Calculated properties

Q: What does r2SCAN+rVV10//rev-vdW-DF2 give for PtO(MeCp) adsorbed on Pt(111) (remark: the same calculation in rev-vdW-DF2 missed its lab check; an adsorbate's ring lies on the surface, and has nearly left its metal)?
A: The formation energy ΔE_f with respect to solid platinum and gaseous CH4, H2O and H2 is 7.22 eV.

Q: What does ωB97M(2) with measured sublimation enthalpies and rev-vdW-DF2's formation energy of the solid give for the reaction Co(tmeda)Cl2(g) + 5/2 Al(CH3)2Cl(g) → CoAl(s) + 3/2 AlCl3(g) + 9/2 C2H2(g) + 2 HCN(g) + 10 H2(g) (tmeda: tetramethylethylenediamine) (remark: the same calculation in ωB97M-V missed its lab check)?
A: The ΔH_298K for the reaction is 14.02 eV.

Task: estimate the RPBE//rev-vdW-DF2 result for SiH2I adsorbed on the mixed cobalt/silicon-terminated (100) face of CoSi already carrying 20.5 cobalt adatoms per square nanometer (periodic surface cell of 1.17 square nanometres) (remark: the same calculation in rev-vdW-DF2 missed its lab check on clean surfaces; an adsorbed state may be short-lived).
Answer: formation energy w.r.t. SiH4(g) + HI(g) + H2(g) -2.17 eV and weakening of adsorption relative to the clean surface (positive if weaker) -0.38 eV

Task: estimate the PBEsol (partly with r2SCAN force constants) + T-matrix result for a Fe-on-In substitution in indium gallium zinc oxide in R3m (neutral defect with 5 unpaired electrons, host modeled as ordered) (remark: not checked against measurements; leaves out scattering by the defect's spin or reorientation; the real, disordered material conducts heat much less well).
Answer: lowest resonant phonon-scattering frequency, sharp or broad, from the scattering phase shifts 3.0 THz

Q: What does rev-vdW-DF2 give for Ni(CH3N(CH3)CH2C(CH3)O)(dmap) adsorbed on Al/Ni-terminated NiAl(110) precovered with 4.9 Al(CH3) per nm² (1.64 nm² cell, dmap: 1-dimethylamino-2-propoxide) (remark: this method missed its lab check on clean surfaces; close to its periodic image, so may depend on the cell's size)?
A: The formation energy relative to Ni(s), CH4(g), H2O(g), NH3(g) and H2(g) is 9.31 eV and the weakening of adsorption relative to the clean surface (positive if weaker) is 1.81 eV.

Q: What does rev-vdW-DF2 give for the band of the torsion of OH bonded to Si (one mode per cell) at the reacting site before the step Si-O-H* + HfCl4 → Si-O-HfCl3* + HCl (earlier: SiCl4 binds at O-H and loses Cl as HCl, then H2O replaces the grafted group's Cl with OH, releasing HCl (three times)) on α-cristobalite SiO2(101) with 4.9 single silanols per nm² (1.6 nm² cell) (remark: not checked against measurements; less sure, as it couples to atoms that were held)?
A: The integrated IR absorption intensity per cell, polarised along the surface normal is 0.6 km/mol.

Task: estimate the PW6B95-D3(BJ)//ωB97X-D3(BJ) result for the formation of Nb(CH2)(CH3)2Cl2 and OH from Nb(CH3)3Cl2 and a free O atom via gas-phase abstraction (remark: the same calculation in ωB97M-V missed its lab check on transition metals' reaction enthalpies; a species has a lower, rearranged form).
Answer: ΔH_rxn at 298 K -26.4 kJ/mol

Q: What does r2SCAN+rVV10//rev-vdW-DF2 give for the reaction SiH3N(CH3)2* → SiH2N(CH3)2* + H* on Si-terminated IrSi(011) (axes b < a < c) precovered with 3.8 PF3 per nm² (1.57 nm² cell) (remark: the same calculation in rev-vdW-DF2 missed its lab check on clean surfaces' barriers; the layer rearranges into a higher form than its reference, and a lower one may exist)?
A: The energy barrier for the surface reaction from the adsorbed initial state is 0.44 eV.

Q: What does RPBE//r2SCAN+rVV10 give for the reaction O-H* + BCl3 → O-BCl2* + HCl (first ligand exchange) on hydroxylated monoclinic HfO2(-111), with 2.3 terminal OH and 2.3 bridging OH per nm² (1.31 nm² cell) (remark: r2SCAN+rVV10 missed its lab check on barriers; a higher saddle may lie on the way; other bonds change too; the saddle may be that of another motion)?
A: The activation barrier (largest energy increase from a minimum to a saddle) is 0.54 eV.

Q: What does r2SCAN+rVV10 give for a wurtzite Al0.67Sc0.33N(0001) capacitor with Ru(0001) electrodes under short-circuit boundary conditions (10 cation planes thick, ordered alloy with zigzag chains of the rarer cation, hcp Ru strained to fit the film, abrupt single-domain model, planes counted from the interface that the polarization points away from) (remark: not checked against measurements)?
A: The N(E_F) in cation plane 7 is 0.00032 per eV per cation, the N(E_F) in cation plane 8 is 0.0012 per eV per cation, the N(E_F) in cation plane 9 is 0.013 per eV per cation and the N(E_F) in cation plane 10 is 0.050 per eV per cation.

Q: What does harmonic transition-state theory on r2SCAN+rVV10//rev-vdW-DF2 give for the reaction MoO2(acac)2* + O* → MoO2(acac)* + CH3C(O)2CHC(CH3)O* on Mo(321) precovered with 7.8 O per nm² (1.67 nm² cell, acac: acetylacetonate) (remark: the same calculation in rev-vdW-DF2 missed its lab check on clean surfaces' barriers; the layer rearranges into a higher form than its reference, and a lower one may exist; only an estimate, as no saddle converged; may be too fast, as any rise to the separated fragments isn't counted)?
A: The log10 of the forward reaction rate per site in s⁻¹ at unit coverages and 200 °C is -19.3, the log10 of the forward reaction rate per site in s⁻¹ at unit coverages and 300 °C is -14.1 and the log10 of the forward reaction rate per site in s⁻¹ at unit coverages and 400 °C is -10.5.

Task: estimate the HISS result for a Te vacancy in zinc-blende cadmium telluride (μ_tot(q = +1) = 1 μB, μ_tot(q = 0) = 0 μB) (remark: one charge is never the lowest (negative U); such values missed their lab check).
Answer: lattice relaxation energy in charge state +1, starting from the relaxed structure of charge state 0 0.81 eV and lattice relaxation energy in charge state 0, starting from the relaxed structure of charge state +1 1.19 eV

Task: estimate the ωB97M-V/SMD//B3LYP-D4 result for the first intermediate in the aqueous cleavage of the Si-C bond of SiF3-CH2NH2 (a cluster model of a low-k film, as made or after a plasma) by OH⁻ (3 further explicit waters, etchant at 1 mol/L, associative path; at this point: adduct).
Answer: WBI of the Si–C bond to the leaving group 0.72, partial charge on the central Si from IAO population analysis 1.90 e, charge of the departing C atom in the intrinsic atomic orbital basis -0.60 e and Wiberg index of the Si–O bond just formed 0.71

Q: What does r2SCAN+rVV10//rev-vdW-DF2 give for Ru(CH2CHCH2)2(cod) adsorbed on Ru(0001) precovered with 10.1 H per nm² (1.59 nm² cell, cod: 1,5-cyclooctadiene) (remark: the same calculation in rev-vdW-DF2 missed its lab check on clean surfaces; it may split as it lands; the search may have missed a lower arrangement of the layer)?
A: The weakening of adsorption relative to the clean surface (positive if weaker) is 0.25 eV.

Task: estimate the harmonic transition-state theory on r2SCAN+rVV10//rev-vdW-DF2 result for the reaction Sc(Me-amd)Cp2* → Sc(cyclo[CCHCHCHCH])(Me-amd)(Cp)* + H* on Al/Sc-terminated Al3Sc(111) precovered with 2.0 Me-amd per nm² (2.03 nm² cell, Me-amd: N,N'-dimethylacetamidinate) (remark: the same calculation in rev-vdW-DF2 missed its lab check on clean surfaces' barriers; may be too fast, as any rise to the separated fragments isn't counted).
Answer: base-10 logarithm of the forward reaction rate constant in s⁻¹ at 200 °C -1.8, base-10 logarithm of the forward reaction rate constant in s⁻¹ at 300 °C 0.6, base-10 logarithm of the forward reaction rate constant in s⁻¹ at 400 °C 2.3 and decadic logarithm of the reactive sticking coefficient at 300 °C in the absence of blocking by the layer -10.6

Q: What does HSE06 ΔSCF on r2SCAN+rVV10 geometries give for a Zr atom (in Cl3Zr; bonded to 3 Cl, and to 3 O of the surface) of the adsorbed product of the step O-H* + ZrCl4 → O-ZrCl3* + HCl on hydroxylated hexagonal La2O3(0001) (10.0 OH/nm²) (coverage 0.83 × 10¹⁴ cm⁻²) (remark: its lab check passed, but had no case like this; one of several forms of this termination; the surface is metastable, as it has a lower form; its calibration, in a metal, may not carry over; the product may have lower forms; a little less sure, as it converged slowly; less sure for a transition metal in a compound)?
A: The Zr 3d5/2 binding energy (referenced to the vacuum level of the adsorbate-free surface, calibrated to one measured line) is 185.53 eV.

Task: estimate the r²SCAN result for interstitial P (P_i) diffusion in Ni2Al3 in P-3m1 (equilibrium site P in place of an ejected Al, saddle of highest energy on the (001) in-plane path, P with 3 nearest Ni and 6 nearest Al, host Al moved off lattice sites).
Answer: minimum P-Ni distance 2.27 angstrom, minimum P-Al distance 2.32 angstrom and off-center displacement of P from the vacancy at the nearest ideal Al site 1.44 angstrom

Q: What does r²SCAN give for an O atom (bonded to 1 In and 2 Ga; 2.16 Å from the defect) at interstitial H (charge -1; as H on metal; nearest metals Ga at 1.5 Å, Ga at 2.2 Å, Ga at 2.6 Å, Ga at 3.2 Å and Ga at 3.3 Å) in amorphous In-Ga oxide (In:Ga = 1:5) (remark: such values missed their lab check; a learned potential made the glass; usually not the lowest form at this charge)?
A: The NQCC C_Q for ¹⁷O is 5.89 MHz and the EFG tensor asymmetry is 0.68.

Q: What does HSE06 give for the F_O defect in a-In-Ga-O (In/Ga = 1/1) (O site, originally CN = 3 with r(O–Ga) = 1.88, 1.90 Å and r(O–In) = 2.18 Å, E_C − E_F = 0, w.r.t. ½F2 and ½O2) (remark: a learned potential made the glass; not checked against measurements; one site in one model; a lower form exists; may include the glass's own relaxation; it settled at another place or with other bonds)?
A: The formation energy in charge state +1 is -0.90 eV.

Q: What does transition-state theory with Eckart tunneling on CCSD(T)//ωB97X-D3(BJ) give for the gas-phase ligand exchange SiH3I + BH3 → SiH4 + BH2I (remark: not checked against measurements; its basis overbinds saddles with such heavy atoms, so the barrier is probably too low)?
A: The log10 rate constant (cm3 molecule-1 s-1, 100 °C, high-P limit) is -20.2, the log10 rate constant (cm3 molecule-1 s-1, 200 °C, high-P limit) is -18.6, the log10 rate constant (cm3 molecule-1 s-1, 300 °C, high-P limit) is -17.6 and the log10 rate constant (cm3 molecule-1 s-1, 400 °C, high-P limit) is -16.8.

Q: What does ωB97M-V/SMD//B3LYP-D4 with no outer waters give for aqueous [TiCl2(OH)3(H2O)]²⁻ (distorted octahedral, doublet)?
A: The HOMO energy level (E_HOMO) is -6.979 eV, the LUMO energy (may be a diffuse state) is 0.733 eV, the ΔE_solv (continuum model) is -810.9 kJ/mol and the magnitude of the dipole moment with the center of mass as origin is 5.92 D.

Task: estimate the PBEsol result for Al at the coincidence-site interface joining Rh(111) to TiN(001) (one solute atom per 1.00 nm², with TiN strained 2.4% and -0.8% to fit a 16:11 surface-cell match at 4.3° rotation) (remark: the same calculation in r2SCAN missed its lab check; an idealized interface, with no sites tried inside the TiN).
Answer: ΔW_sep per solute atom (Rice-Wang), solute on the Rh fracture surface, negative for embrittlement -0.20 eV

Q: What does r2SCAN ΔSCF on r2SCAN+rVV10 geometries give for a Zr atom (in C7H11NZr; bonded to N and 5 C, and to 3 O of the surface) of the adsorbed product of the step O-H* + O-Zr(C5H5)(NMe2)2* → (O)2Zr(C5H5)(NMe2)* + HNMe2 (earlier: ZrCp(NMe2)3 binds at O-H and loses NMe2 as HNMe2) on surface-hydroxylated m-ZrO2(-111) (4.5 OH_br/nm²) (coverage 0.75 × 10¹⁴ cm⁻²) (remark: not checked against measurements; the product may have lower forms; less sure for a transition metal in a compound)?
A: The core-electron binding-energy shift, Zr 3d5/2, relative to Zr bonded to 3 N and 5 C in ZrCp(NMe2)3 gas is 0.12 eV, the initial-state part of the Zr 3d5/2 shift (relative to Zr bonded to 3 N and 5 C in gaseous ZrCp(NMe2)3) is 0.93 eV and the final-state (screening) part of the Zr 3d5/2 shift (relative to Zr bonded to 3 N and 5 C in gaseous ZrCp(NMe2)3) is -0.81 eV.

Q: What does optB88-vdW//rev-vdW-DF2 give for cleavage of SiH3Cl* into SiH3* + Cl* on a CoSi2(111) slab terminated by Si and pre-covered by 1.3 diisopropylacetamidinate per nm² (1.49 nm² cell, iPr-amd: N,N'-diisopropylacetamidinate) (remark: the same calculation in rev-vdW-DF2 missed its lab check on clean surfaces' barriers; the clean surface's cell may differ in width; it binds differently on the clean surface)?
A: The transition-state energy relative to that on the clean surface, both referenced to the gas phase is -0.04 eV.

Task: estimate the LDA result for AlN, layered hexagonal, buckling suppressed by constraint, Y dopant on 8.33% of cation sites (0% biaxial strain relative to the wurtzite phase's (0001) plane, one Al44Y4N48 SQS cell) (remark: not checked against measurements).
Answer: a-axis lattice constant 3.149 angstrom and c 4.454 angstrom

Task: estimate the rev-vdW-DF2 result for the band of the antisymmetric C-H stretch of CH3 bonded to C (7 modes per cell) at the reacting site after the step Hf(NEtMe)4 → Hf(NEtMe)3* + NEtMe* on p(2×2) buckled-dimer reconstruction of clean Ge(100) (slab model with a cell area of 1.3 nm²) (remark: the product may have lower forms).
Answer: harmonic vibrational frequency (intensity-weighted average) 3005 1/cm

Task: estimate the rev-vdW-DF2 result for the bond-breaking step HCOOH* → HCOO* + hydrogen adatom on iridium (111) with a preadsorbed PF3 density of 2.9 nm⁻² (periodic surface cell of 1.03 square nanometres) (remark: this method missed its lab check on clean surfaces' barriers; any barrier to entering the layer is left out).
Answer: saddle-point energy with respect to the gaseous reactant -0.36 eV

Task: estimate the r²SCAN result for an O atom (bonded to 1 In, 2 Ga and 1 Zn; 3.67 Å from the defect) at interstitial H (charge -1; as H on metal; nearest metals Ga at 1.9 Å, Ga at 2.0 Å, In at 2.0 Å, Zn at 2.6 Å and In at 3.3 Å) in amorphous In-Ga-Zn oxide (In:Ga:Zn = 2:3:1) (remark: not checked against measurements; a learned potential made the glass; usually not the lowest form at this charge; without the cell's charged background, about 0.2 eV higher per unit of positive charge; with the core hole its sign may differ).
Answer: initial-state chemical shift of the O 1s binding energy from its mean in the defect-free film 0.56 eV and initial-state oxygen 1s core-electron binding energy minus that of the same atom without the defect -0.05 eV

Task: estimate the DD-PBE0 on HSE06 geometries result for Ti on Hf's site next to a vacancy of O in HfSiO4 in I41/amd (charge +1, spin 1/2, about Cs symmetry, nucleus: Hf with 8 O at 2.11 to 2.27 Å, 3.62 Å from the atom with the most spin) (remark: hardly checked against measurements for such a metal; the isotropic part lacks core polarization).
Answer: isotropic hyperfine coupling constant of ¹⁷⁷Hf 8.27 MHz and ¹⁷⁷Hf anisotropic hyperfine parameter b (A∥ = a + 2b) 0.42 MHz

Task: estimate the RPBE result for diffusion of the pair of substitutional B and a vacancy on Si sites along the (112)[1-10] symmetric tilt grain boundary in C11b MoSi2 (remark: not checked against measurements).
Answer: E_m along [1-10] 2.03 eV, E_m along [11-1] 2.26 eV, migration barrier along the easiest direction, referenced to bulk 1.48 eV and migration barrier in the easiest direction minus the bulk's, plus the segregation energy -1.43 eV

Task: estimate the transition-state theory on PBEsol result for a single Bi adatom at a square-microfacet (A-type) step on the Pd(111) surface (remark: the same calculation in r2SCAN+rVV10 missed its lab check on barriers; the prefactor is assumed, and may be tenfold off).
Answer: single-path rate of adatom descent at the step via atomic exchange at 25 °C 1.3e+07 s⁻¹, single-path rate of adatom descent at the step via atomic exchange at 100 °C 1.3e+08 s⁻¹, single-path rate of adatom descent at the step via atomic exchange at 250 °C 1.9e+09 s⁻¹ and single-path rate of adatom descent at the step via atomic exchange at 400 °C 8.5e+09 s⁻¹

Task: estimate the rev-vdW-DF2 result for the reaction HfHCp(NH)Cl* → HfHCp(NH)* + Cl* on Hf/N-terminated HfN(100) (remark: this method missed its lab check).
Answer: energy barrier for the surface reaction from the adsorbed initial state 0.23 eV